DFT results

formula	symmetry	theory	result
Ba<sub>3</sub>PtO<sub>6</sub>	C2/m	DFT (r2SCAN)	magnitude of the Pt spin magnetic moment with spin-orbit coupling 0.52 Bohr magnetons; magnitude of the O spin magnetic moment with spin-orbit coupling 0.13 Bohr magnetons; total spin magnetization with SOC 1.62 μB per formula unit
AgBi<sub>6</sub>O<sub>4</sub>(AsO<sub>4</sub>)<sub>4</sub>	P-1	DFT (r2SCAN)	magnitude of the Ag spin magnetic moment with spin-orbit coupling 0.46 Bohr magnetons; total spin magnetization with SOC 0.99 μB per formula unit
Ta<sub>6</sub>Cr<sub>3</sub>Fe<sub>3</sub>C<sub>2</sub>	Imm2	DFT (r2SCAN)	magnitude of the Cr spin magnetic moment with spin-orbit coupling 0.19 Bohr magnetons; magnitude of the Fe spin magnetic moment with spin-orbit coupling 2.35 Bohr magnetons; total spin magnetization with SOC 6.11 μB per formula unit
NaTlRuF<sub>6</sub>	P312	DFT (r2SCAN)	magnitude of the Ru spin magnetic moment with spin-orbit coupling 1.18 Bohr magnetons; total spin magnetization with SOC 1.99 μB per formula unit
W<sub>4</sub>Mn	I4/m	DFT (r2SCAN)	magnitude of the W spin magnetic moment with spin-orbit coupling 0.18 Bohr magnetons; magnitude of the Mn spin magnetic moment with spin-orbit coupling 3.02 Bohr magnetons
CrNi<sub>3</sub>Sb<sub>4</sub>	P-3m1	DFT (r2SCAN)	magnitude of the Cr spin magnetic moment with spin-orbit coupling 3.38 Bohr magnetons; total spin magnetization with SOC 3.77 μB per formula unit
SrAc<sub>3</sub>Fe<sub>4</sub>O<sub>12</sub>	Amm2	r2SCAN+U	magnitude of the Fe spin magnetic moment with spin-orbit coupling 3.80 Bohr magnetons
MnTiTe<sub>3</sub>	R-3	r2SCAN+rVV10	magnitude of the Mn spin magnetic moment with spin-orbit coupling 4.21 Bohr magnetons
U3Ni3Sn4	I-43d	DFT (r2SCAN)	magnitude of the U spin magnetic moment with spin-orbit coupling 1.93 Bohr magnetons
tetragonal Rh<sub>2</sub>MnSb	-	DFT (r2SCAN)	magnitude of the Rh spin magnetic moment with spin-orbit coupling 0.25 Bohr magnetons; magnitude of the Mn spin magnetic moment with spin-orbit coupling 3.98 Bohr magnetons; total spin magnetization with SOC 4.47 μB per formula unit
CrAmCmHfO<sub>6</sub>	F-43m	r2SCAN+U	magnitude of the Cr spin magnetic moment with spin-orbit coupling 2.33 Bohr magnetons; magnitude of the Am spin magnetic moment with spin-orbit coupling 6.21 Bohr magnetons; magnitude of the Cm spin magnetic moment with spin-orbit coupling 6.43 Bohr magnetons; total spin magnetization with SOC 2.98 μB per formula unit
Tl<sub>2</sub>Cr<sub>2</sub>TaSe<sub>6</sub>	C2/m	r2SCAN+rVV10	magnitude of the Cr spin magnetic moment with spin-orbit coupling 3.05 Bohr magnetons; magnitude of the Ta spin magnetic moment with spin-orbit coupling 0.45 Bohr magnetons; total spin magnetization with SOC 6.96 μB per formula unit
KNaAmF6	P-1	DFT (r2SCAN)	magnitude of the Am spin magnetic moment with spin-orbit coupling 4.34 Bohr magnetons; total spin magnetization with SOC 4.81 μB per formula unit
Hf2CoNiIr2Al2	P-4m2	DFT (r2SCAN)	magnitude of the Co spin magnetic moment with spin-orbit coupling 1.51 Bohr magnetons; magnitude of the Ni spin magnetic moment with spin-orbit coupling 0.00 Bohr magnetons; total spin magnetization with SOC 0.00 μB per formula unit
HfTiAg<sub>4</sub>	P4/mmm	DFT (r2SCAN)	magnitude of the Hf spin magnetic moment with spin-orbit coupling 0.29 Bohr magnetons; magnitude of the Ti spin magnetic moment with spin-orbit coupling 0.81 Bohr magnetons; total spin magnetization with SOC 0.41 μB per formula unit
CeEu<sub>2</sub>TaO<sub>6</sub>	P2<sub>1</sub>/c	r2SCAN+U	magnitude of the Ce spin magnetic moment with spin-orbit coupling 0.96 Bohr magnetons; magnitude of the Eu spin magnetic moment with spin-orbit coupling 6.63 Bohr magnetons; total spin magnetization with SOC 14.94 μB per formula unit
Nb<sub>2</sub>Co<sub>2</sub>Ir	P4/mbm	DFT (r2SCAN)	magnitude of the Co spin magnetic moment with spin-orbit coupling 1.10 Bohr magnetons
TiV5Sn2	P-4m2	DFT (r2SCAN)	magnitude of the Ti spin magnetic moment with spin-orbit coupling 0.42 Bohr magnetons; total spin magnetization with SOC 0.86 μB per formula unit
CuMnIrO6	P-1	r2SCAN+U	magnitude of the Cu spin magnetic moment with spin-orbit coupling 0.67 Bohr magnetons; magnitude of the Mn spin magnetic moment with spin-orbit coupling 2.55 Bohr magnetons; magnitude of the Ir spin magnetic moment with spin-orbit coupling 0.87 Bohr magnetons
Sc8FeSn2	Immm	DFT (r2SCAN)	magnitude of the Fe spin magnetic moment with spin-orbit coupling 1.26 Bohr magnetons; total spin magnetization with SOC 4.51 μB per formula unit
Bi3CmRu4O14	R-3m	DFT (r2SCAN)	magnitude of the Cm spin magnetic moment with spin-orbit coupling 6.07 Bohr magnetons; total spin magnetization with SOC 6.45 μB per formula unit
Rb<sub>2</sub>PuI<sub>4</sub>Br<sub>2</sub>	C2/m	r2SCAN+U	magnitude of the Pu spin magnetic moment with spin-orbit coupling 3.97 Bohr magnetons
Nb<sub>6</sub>VW<sub>5</sub>	Immm	DFT (r2SCAN)	magnitude of the V spin magnetic moment with spin-orbit coupling 1.49 Bohr magnetons
Ce2Ni2Sn	Immm	DFT (r2SCAN)	magnitude of the Ce spin magnetic moment with spin-orbit coupling 0.91 Bohr magnetons; magnitude of the Ni spin magnetic moment with spin-orbit coupling 0.16 Bohr magnetons; total spin magnetization with SOC 1.95 μB per formula unit
Mn2HfAl	Fm-3m	DFT (r2SCAN)	magnitude of the Mn spin magnetic moment with spin-orbit coupling 3.16 Bohr magnetons; magnitude of the Hf spin magnetic moment with spin-orbit coupling 0.46 Bohr magnetons; total spin magnetization with SOC 5.40 μB per formula unit
K<sub>4</sub>Pu<sub>3</sub>HfTe<sub>8</sub>	R-3m	r2SCAN+rVV10	magnitude of the Pu spin magnetic moment with spin-orbit coupling 4.94 Bohr magnetons; total spin magnetization with SOC 15.56 μB per formula unit
Cr<sub>2</sub>NiIr<sub>9</sub>	P4/mmm	DFT (r2SCAN)	magnitude of the Cr spin magnetic moment with spin-orbit coupling 2.27 Bohr magnetons; magnitude of the Ni spin magnetic moment with spin-orbit coupling 0.67 Bohr magnetons; magnitude of the Ir spin magnetic moment with spin-orbit coupling 0.29 Bohr magnetons; total spin magnetization with SOC 1.35 μB per formula unit
Hf<sub>5</sub>Mn<sub>4</sub>Fe	P4/mmm	DFT (r2SCAN)	magnitude of the Mn spin magnetic moment with spin-orbit coupling 3.02 Bohr magnetons; magnitude of the Fe spin magnetic moment with spin-orbit coupling 1.29 Bohr magnetons
Sc<sub>6</sub>MnPt<sub>5</sub>	Immm	DFT (r2SCAN)	magnitude of the Mn spin magnetic moment with spin-orbit coupling 4.15 Bohr magnetons
V<sub>14</sub>WCr	Cmmm	DFT (r2SCAN)	magnitude of the Cr spin magnetic moment with spin-orbit coupling 0.56 Bohr magnetons
LiTlMn<sub>2</sub>Br<sub>6</sub>	C2/c	r2SCAN+U+rVV10	magnitude of the Mn spin magnetic moment with spin-orbit coupling 4.41 Bohr magnetons
alpha-KYbW<sub>2</sub>O<sub>8</sub>	-	DFT (r2SCAN)	magnitude of the Yb spin magnetic moment with spin-orbit coupling 0.88 Bohr magnetons; total spin magnetization with SOC 0.91 μB per formula unit